Calculated properties

a-Al2SiO5, reaction Al-O + H2 → Al-H + H-O of one molecule with one Al-O bond, single typical site: bond length 1.74 Å, Al under attack with 4 O neighbors, departing O with 3 Al neighbors and angles to the bond of 100° and 129° | PBE0-D3(BJ) on r2SCAN+rVV10 geometries (remark: a learned potential made the glass) | theoretical E_g(Γ) before the molecule arrives: 6.47 eV | theoretical Γ-point band gap of the supercell in the pre-reaction complex: 6.54 eV
a-LaAlO3, reaction La-O + HCl → La-Cl + H-O of one molecule with one La-O bond, one bond selected for low E_TS, r = 2.28 Å, CN(attacked La) = 6 O, CN(leaving O) = 3 La, θ(La–O–La) = 103° and 114° relative to the bond | PBE0-D3(BJ) on r2SCAN+rVV10 geometries (remark: a learned potential made the glass; the molecule falls apart with no barrier; the attacked bond doesn't fully break) | theoretical Γ-point band gap of the product supercell: 6.01 eV
a-WO3, reaction W-O + HBr → W-Br + H-O of one molecule with one W-O bond, at one 1.7 Å bond picked for a low transition state, with the attacked W bonded to 4 O, and the leaving O to 1 W | PBE0-D3(BJ) on r2SCAN+rVV10 geometries (remark: a learned potential made the glass; its cells are open ones, with large voids; the molecule splits at another bond first; the attacked bond doesn't fully break) | theoretical Γ-point band gap of the product supercell: 3.62 eV
H-containing amorphous SiOCN (11 at.% H, simulated as Si40O40N18C10H14), reaction Si-O + HBr → Si-Br + H-O of one molecule with one Si-O bond, at a single typical bond 1.61 Å long, where the attacked Si has 2 Si–O, 1 Si–N and 1 Si–C bonds and the leaving O has 2 O–Si bonds 152° apart | PBE0-D3(BJ) on r2SCAN+rVV10 geometries (remark: the glass is a bond-switching model; the attacked bond doesn't fully break) | theoretical electronic gap of the cell at k = 0 in the transition state (TS): 5.32 eV | theoretical Γ-point band gap of the product supercell: 5.58 eV
a-La2O3, reaction La-O + H2 → La-H + H-O of one molecule with one La-O bond, single typical site: bond length 2.41 Å, La under attack with 7 O neighbors, departing O with 3 La neighbors and angles to the bond of 104° and 122° | PBE0-D3(BJ) on r2SCAN+rVV10 geometries (remark: a learned potential made the glass; the attacked bond doesn't fully break; the product is barely a minimum) | theoretical electronic gap of the cell at k = 0 in the transition state (TS): 5.34 eV | theoretical Γ-point band gap of the product supercell: 5.22 eV
a-Si2N2O, reaction Si-O + H2S → Si-SH + H-O of one molecule with one Si-O bond, scission of a representative 1.64 Å bond, with 1 O and 3 N around the attacked silicon and 2 Si subtending 133° at the leaving oxygen | PBE0-D3(BJ) on r2SCAN+rVV10 geometries (remark: a learned potential made the glass; the attacked bond doesn't fully break) | theoretical electronic gap of the cell at k = 0 in the transition state (TS): 5.06 eV | theoretical Γ-point band gap of the product supercell: 5.03 eV
a-La2Si2O7, reaction La-O + HBr → La-Br + H-O of one molecule with one La-O bond, one representative site: d(La–O) = 2.52 Å, attacked La neighbors 8 O, leaving O neighbors 1 Si + 3 La, ∠La–O–X = 96°, 113°, 125° from this bond | PBE0-D3(BJ) on r2SCAN+rVV10 geometries (remark: a learned potential made the glass) | theoretical E_g(Γ) before the molecule arrives: 6.96 eV
a-Zr2Al2O7, reaction Zr-O + NH3 → Zr-NH2 + H-O of one molecule with one Zr-O bond, single Zr–O bond (2.03 Å) chosen for low TS and product energies, attacked Zr with 7 O neighbours, leaving O with 1 Al and 2 Zr neighbours at angles of 104° and 129° to the bond | PBE0-D3(BJ) on r2SCAN+rVV10 geometries (remark: a learned potential made the glass) | theoretical E_g(Γ) before the molecule arrives: 5.81 eV | theoretical Γ-point band gap of the supercell in the pre-reaction complex: 5.84 eV
a-Al3O3N, reaction Al-N + HCl → Al-Cl + H-N of one molecule with one Al-N bond, one typical bond, r(Al–N) = 1.97 Å, CN(attacked Al) = 3 O + 2 N, CN(leaving N) = 4 Al, θ at N = 88°, 98°, 124° relative to the bond | r2SCAN+rVV10 (remark: a learned potential made the glass) | theoretical E_g(Γ) before the molecule arrives: 3.90 eV
a-GeS2, reaction S-S + CH3OH → S-OCH3 + H-S of one molecule with one S-S bond, d(S–S) = 2.05 Å for a single typical bond, attacked S: 1 S, 1 Ge, leaving S: 1 S, 1 Ge, 93° to the bond | PBE0-D3(BJ) on r2SCAN+rVV10 geometries (remark: a learned potential made the glass; the highest of 2 saddles) | theoretical electronic gap of the cell at k = 0 in the transition state (TS): 2.21 eV
a-GeO2, reaction Ge-O + HCl → Ge-Cl + H-O of one molecule with one Ge-O bond, for one 1.75 Å Ge–O bond chosen for its low-energy transition state, attacked Ge coordinated by 4 O, leaving O by 2 Ge, Ge–O–Ge angle 128° | PBE0-D3(BJ) on r2SCAN+rVV10 geometries (remark: a learned potential made the glass; the highest of 2 saddles; a higher saddle may lie on the way) | theoretical electronic gap of the cell at k = 0 in the transition state (TS): 5.31 eV
a-GeSe, reaction Ge-Ge + HCl → Ge-Cl + H-Ge of one molecule with one Ge-Ge bond, at a single 2.6 Å bond chosen to give a low transition state, with the attacked Ge bonded to 3 Se and 1 Ge and the departing Ge bonded to 2 Se and 1 Ge at 92° and 93° to the bond | PBE0-D3(BJ) on r2SCAN+rVV10 geometries (remark: a learned potential made the glass) | theoretical E_g(Γ) before the molecule arrives: 1.99 eV | theoretical Γ-point band gap of the supercell in the pre-reaction complex: 2.06 eV
amorphous Si40C44H60 (SiC:H, [H] = 42 at.%), reaction Si-CH3 + H2S → Si-SH + CH4 of one molecule with one Si-CH3 bond, one representative site: d(Si–C) = 1.89 Å, attacked Si neighbors 4 C, leaving C neighbors 3 H + 1 Si, ∠Si–C–X = 111°, 111°, 112° from this bond | r2SCAN+rVV10 (remark: the glass is a bond-switching model) | theoretical E_g(Γ) before the molecule arrives: 3.24 eV | theoretical Γ-point band gap of the supercell in the pre-reaction complex: 3.27 eV | theoretical electronic gap of the cell at k = 0 in the transition state (TS): 2.48 eV | theoretical Γ-point band gap of the product supercell: 3.23 eV
a-Zn2SiO4, reaction Zn-O + HCl → Zn-Cl + H-O of one molecule with one Zn-O bond, one typical site: 1.95 Å bond, attacked Zn with 4 O neighbors, leaving O with 1 Si and 2 Zn neighbors, angles to the bond 109° and 135° | PBE0-D3(BJ) on r2SCAN+rVV10 geometries (remark: a learned potential made the glass) | theoretical E_g(Γ) before the molecule arrives: 4.85 eV
fluorinated silica glass (SiOF) at 7 at.% F (simulated as Si36F8O68), reaction Si-O + HBr → Si-Br + H-O of one molecule with one Si-O bond, single typical site: bond length 1.62 Å, Si under attack with 4 O neighbors, departing O with 2 Si neighbors and a bond angle of 142° | PBE0-D3(BJ) on r2SCAN+rVV10 geometries (remark: the glass is a bond-switching model; the highest of 2 saddles) | theoretical electronic gap of the cell at k = 0 in the transition state (TS): 6.45 eV
Si32C16O48H32 supercell representing OSG (SiCOH) with one CH2 bridge per three oxygen bridges, reaction Si-C + H2S → Si-SH + H-C of one molecule with one Si-C bond, attack on Si bonded to 1 O and 3 C, cleaving one 1.9 Å bond to C that carries 2 H and 2 Si, at 108°, 109° and 117° to that bond, site chosen for low product energy | PBE0-D3(BJ) on r2SCAN+rVV10 geometries (remark: the glass is a bond-switching model) | theoretical E_g(Γ) before the molecule arrives: 7.13 eV | theoretical Γ-point band gap of the supercell in the pre-reaction complex: 6.33 eV | theoretical electronic gap of the cell at k = 0 in the transition state (TS): 5.82 eV | theoretical Γ-point band gap of the product supercell: 6.43 eV
low-density non-crystalline SiO2, reaction Si-O + H2 → Si-H + H-O of one molecule with one Si-O bond, for one 1.64 Å Si–O bond selected for low product energy, attacked Si coordinated by 4 O, leaving O by 2 Si, Si–O–Si angle 134° | PBE0-D3(BJ) on r2SCAN+rVV10 geometries (remark: the glass is a bond-switching model) | theoretical E_g(Γ) before the molecule arrives: 8.32 eV | theoretical Γ-point band gap of the supercell in the pre-reaction complex: 8.37 eV | theoretical electronic gap of the cell at k = 0 in the transition state (TS): 7.78 eV | theoretical Γ-point band gap of the product supercell: 8.37 eV
a-TiO2, reaction Ti-O + H2S → Ti-SH + H-O of one molecule with one Ti-O bond, single typical site: bond length 1.96 Å, Ti under attack with 6 O neighbors, departing O with 3 Ti neighbors and angles to the bond of 99° and 102° | PBE0-D3(BJ) on r2SCAN+rVV10 geometries (remark: a learned potential made the glass) | theoretical E_g(Γ) before the molecule arrives: 4.97 eV | theoretical Γ-point band gap of the supercell in the pre-reaction complex: 4.25 eV